{"compound": "TaNb₂TiC₄", "space_group": "P2/m", "system": "hafnium incorporated on the tantalum sublattice (Hf_Ta), 1-in-4 replacement", "method": "PET-OMat-S (machine-learned potential)", "substitution energy [eV]": -0.63}
{"compound": "NiPdGe₂", "system": "(100) slab, around 9 Å in thickness, indices relative to the ordered structure's axes", "method": "PBEsol", "theoretical band gap [eV]": 0.00}
{"compound": "MoAsBr", "space_group": "R3m", "method": "PET-MAD-S 1.6+D3(BJ) (machine-learned potential)", "volume [Å³ per atom]": 20.5}
{"compound": "BiMgK", "space_group": "P4/nmm", "method": "r²SCAN+rVV10", "remark": "doubtful: it includes the strain energy of another functional's geometry", "formation energy [eV per atom]": -0.60}
{"compound": "KBa3", "space_group": "P63/mmc", "method": "LDA", "formation energy [eV per atom]": 0.11}
{"compound": "GeSb2Se4", "space_group": "R3m", "method": "revTPSS", "remark": "doubtful: it includes the strain energy of another functional's geometry", "formation energy [eV per atom]": -0.25}
{"compound": "Mo₂SSe₂Te", "space_group": "P3m1", "system": "bromine incorporated on the selenium sublattice (Br_Se) (site 1 of 2), 1-in-8 replacement", "method": "LDA", "remark": "doubtful: it includes the strain energy of another functional's geometry", "substitution energy [eV]": 0.86}
{"compound": "Hg₃Li", "space_group": "P6₃/mmc", "system": "(0001)-oriented surface, film thickness 7.1 Å", "method": "rev-vdW-DF2", "density of states within about 0.2 eV of the Fermi level [states/eV per atom]": 0.418}
{"compound": "RuMoN₂", "space_group": "Pnnm", "method": "PET-MAD-S 1.6 (machine-learned potential)", "bulk modulus [GPa]": 291}
{"compound": "WNb₂CN₂", "space_group": "P3m1", "method": "r2SCAN", "remark": "doubtful", "density of states within about 0.4 eV of the Fermi level [states/eV per atom]": 0.152}
{"compound": "Ga2SeS", "space_group": "P63mc", "system": "sheet, 2 layers", "method": "PBE+D3(BJ)", "mean electron effective mass [electron masses]": 0.18}
{"compound": "W3MoSi8", "space_group": "P2/m", "method": "SCAN", "density of states within about 0.4 eV of the Fermi level [states/eV per atom]": 0.090}
{"compound": "Hf3VO8", "space_group": "Cm", "method": "WC", "remark": "doubtful: it includes the strain energy of another functional's geometry", "formation energy [eV per atom]": -3.16}
{"compound": "Ta2PdS6", "space_group": "C2/m", "system": "neutral H interstitial, 27-atom cell", "method": "r²SCAN+rVV10", "density of states within about 0.4 eV of the Fermi level [states/eV per atom]": 0.150}
{"compound": "GePb₂", "space_group": "I4̄m2", "system": "(100)-oriented surface, film thickness 7.0 Å", "method": "PBE", "mean distance to the nearest neighbour [Å]": 2.815, "distance between the film's outermost nuclei [Å]": 5.458, "shortest distance between two atoms [Å]": 2.736}
{"compound": "ordered InP₀.₅Sb₀.₅", "space_group": "P3m1", "system": "neutral indium-site vacancy (V_In) (next to 1 P and 3 Sb), 36-site supercell", "method": "LDA", "remark": "doubtful", "density of states within about 0.4 eV of the Fermi level [states/eV per atom]": 0.199}
{"compound": "Ga₇P₅As₂", "space_group": "Cm", "system": "silicon incorporated on the phosphorus sublattice (Si_P) (site 5 of 5), 1-in-15 replacement", "method": "PBE", "lattice constant a [Å]": 6.835, "lattice constant b [Å]": 3.945, "lattice constant c [Å]": 22.66, "mean distance from the doped site to its 4 nearest neighbours [Å]": 2.400, "change in volume per atom [%]": 0.363}
{"compound": "Ni₄CdZnO₈", "space_group": "I4̄m2", "method": "CHGNet 0.3.0 (machine-learned potential)", "shear modulus (Hill average) [GPa]": 26.93, "Young's modulus (Hill average) [GPa]": 74.56, "highest zone-centre vibration of the computed cell [cm⁻¹]": 593.7, "Poisson's ratio (Hill average)": 0.384, "longitudinal speed of sound in a polycrystal [km/s]": 4.957, "transverse speed of sound in a polycrystal [km/s]": 2.149}
{"compound": "Sn3SeTe2", "space_group": "C2/m", "system": "(010) surface, 6.6 Å film", "method": "r2SCAN", "work function [eV]": 4.26}
{"compound": "Si₃CGe₂", "space_group": "I4̄m2", "system": "(100)-oriented surface, film thickness 3.6 Å", "method": "PBEsol", "electron affinity [eV]": 4.23}
{"compound": "3C-SiC", "space_group": "F4̄3m", "system": "(110)-oriented surface, 10.9 Å thick hydrogen-passivated film", "method": "HSE06@PBE", "electron affinity [eV]": 2.91}
{"compound": "SnCs₂I₆", "space_group": "Fm3̄m", "method": "LDA", "remark": "doubtful: the gap is so narrow that the bands may be crossed or inverted", "theoretical band gap [eV]": 0.11}
{"compound": "RuAl2", "space_group": "I4/mmm", "system": "neutral Al vacancy, 27-atom cell", "method": "r2SCAN", "mean outward shift of the defect site's first shell of neighbours [Å]": -0.016, "largest shift of a host atom [Å]": 0.160}
{"compound": "AlAg", "space_group": "R3̄m", "system": "(112̄0)-oriented surface, film thickness 5.8 Å", "method": "PET-MAD-S 1.6 (machine-learned potential)", "surface energy [J/m²]": 1.04}